[RPBE] Sn6Ge3PbSi2 (space group C2), (100) surface, 19.9 Å film: near-Fermi-level density of states (DOS, window half-width ≈ 0.2 eV) = 0.176 states/eV per atom
[PET-OMat-S (machine-learned potential)] CdHgZnS3 (space group P3m1), neutral S vacancy (next to 3 Cd and 1 Hg), under +2% of biaxial strain in the (0001) plane (on the ordered crystal's own axes), 24-atom cell, from the pure elements: formation energy E_f = 1.7 eV
[PBEsol] MgZnO2 (space group P3m1), neutral Mg vacancy (site 3 of 3), 36-atom cell (remark: doubtful: the moment doesn't fit the electron count, so bands are partly filled on this k-mesh): total spin magnetic moment of the cell = 1.821 μB, max. atomic spin moment ms = 0.305 μB
[LDA] SrCd (space group Pm-3m): near-Fermi-level density of states (DOS, window half-width ≈ 0.4 eV) = 0.747 states/eV per atom
[r²SCAN] rhombohedral K2Sn2O3 (space group R-3m), Sb substituting for Sn, 1 in 8 (remark: doubtful): total spin magnetic moment of the cell = 0.250 μB, max. atomic spin moment ms = 0.035 μB
[LDA] polar orthorhombic HfO₂ (100) surface (space group Pca2₁, No. 29), thickness t = 7.9 Å (remark: doubtful: it includes the strain energy of another functional's geometry): γ_surf = 1.8 J/m²
[PBEsol] ordered Sn₁.₅Ge₁.₅H, nanosheet, H → Cl in the outermost H layer: avg. NN distance rNN = 2.413 angstrom, out-of-plane distance between the outermost atoms = 13.82 angstrom, distance from a substituted site to the nearest host atom in the film = 2.194 angstrom
[r2SCAN+SOC] ordered In₀.₂₅Ga₀.₇₅As₀.₇₅Sb₀.₂₅ (space group Cm, No. 8) (remark: doubtful: it includes the strain energy of another functional's geometry): enthalpy of formation = -0.3 eV/atom
[HSE06@PBE] ordered AlSe₀.₅S₀.₅ (100) surface (space group Pmn2₁, No. 31), thickness t = 3.7 Å: ionization energy = 6.1 eV
[HSE06] anhydrite II (CaSO₄): calculated minimum direct band gap = 8.616 eV
[PW91] ordered Sn₀.₅Ge₀.₅Se₀.₅Te₀.₅ (010) surface (space group R3m, No. 160), thickness t = 6.3 Å (remark: doubtful: it includes the strain energy of another functional's geometry): γ_surf = 0.3 J/m²
[PBE+D3(BJ)] NbMo3S8 (space group P-6m2), neutral S vacancy (site 1 of 4), 36-atom cell: mean outward displacement of first-shell atoms from the defect site = 0.010 angstrom, largest displacement magnitude among host-lattice atoms = 0.072 angstrom
[r²SCAN] AgZr (space group R-3m, No. 166), Hf_Zr, site fraction 1/16: lattice parameter along the a axis = 3.000 angstrom, cell parameter along the c axis = 15.36 angstrom, average bond length at the dopant site (12 nearest neighbors) = 3.035 angstrom, change in cell volume per atom = -0.098 %
[PBEsol] Cu3Au-type Pt₃Mn (111) surface, thickness t = 4.5 Å: E_vac − EF = 5.3 eV
[PET-MAD-S 1.6 (machine-learned potential)] ordered ScTa₀.₅Nb₀.₅N₂ (space group P-6m2, No. 187): enthalpy of formation = -1.9 eV/atom
[PBE+D3(BJ)] ZrSSe (space group C2/m, No. 12), P_S, site fraction 1/12: lattice parameter along the a axis = 13.25 angstrom, b-axis lattice constant = 3.680 angstrom, cell parameter along the c axis = 6.382 angstrom, average bond length at the dopant site (3 nearest neighbors) = 2.547 angstrom, change in cell volume per atom = -1.014 %